First-principles data

compound  symmetry  system  method  remark  result
tetragonal HfOSe  P4/nmm  -  PBEsol  -  lowest zone-center optical phonon frequency (negative if imaginary) 117.5 cm-1; Tr(κL)/3 at 300 K 10.97 W/m·K; phonon thermal conductivity κph in the plane normal to c at 300 K 12.87 W/m·K; lattice thermal conductivity parallel to c (300 K) 7.168 W/m·K; κl,avg (300 K, no isotope scattering) 11.39 W/m·K
rhombohedral ordered Sr0.5Ca0.5O  R-3m  -  AM05  -  lowest zone-center optical phonon frequency (negative if imaginary) 138.4 cm-1
orthorhombic InGa3PSb2As  Pmm2  -3% uniaxial strain along [001]  PBEsol  -  lowest zone-center optical phonon frequency (negative if imaginary) 52.17 cm-1
tetragonal ZrNbTi2Ge2  I4mm  -  HISS  -  near-Fermi-level density of states (DOS, window half-width ≈ 0.4 eV) 0.556 states/eV per atom
hexagonal NbAu2  P6/mmm  -  LAK  -  near-Fermi-level density of states (DOS, window half-width ≈ 0.2 eV) 0.293 states/eV per atom; mean magnitude of the group velocity on the Fermi surface 6.409 10⁵ m/s
Sc2MnOs2Sn  P-3m1  -  AM05  -  near-Fermi-level density of states (DOS, window half-width ≈ 0.2 eV) 0.489 states/eV per atom; degree of spin polarisation around EF -48.77 %; maximum local spin moment 3.143 Bohr magnetons
ZnBe4Se2Te3  I-4m2  -  PBEsol  without LO-TO splitting  maximum zone-center phonon frequency (no LO-TO splitting) 541 cm-1
tetragonal SrCaSn2N4  P4mm  -  r2SCAN  -  enthalpy of formation -0.40 eV per atom
rhombohedral SnCu  R-3m  -  HSE06  doubtful: it includes the strain energy of another functional's geometry  total-energy difference E − E_P63/mmc 150.4 meV atom⁻¹
monoclinic Cu2HgSnSTe3  Cm  -  r2SCAN  -  lowest zone-center optical phonon frequency (negative if imaginary) 34.94 cm-1
Mg2ZnS3  P63/mcm  on the lattice of Mg2ZnSe3  HSE06  -  calculated Eg 3.05 eV
L12 Pt3Al  -  +0.8% biaxial strain in the (110) plane  HSE06  -  lowest zone-center optical phonon frequency (negative if imaginary) 98.01 cm-1